DFT results

Formula	Symmetry	Case	Functional	Remark	Ionization potential [eV]
InSbSe2Te	-	sheet	LDA	doubtful	5.83
ordered CdS0.8Se0.2	#160	(11-20)-oriented surface, 6.2 Å thick layer	PBEsol	-	5.82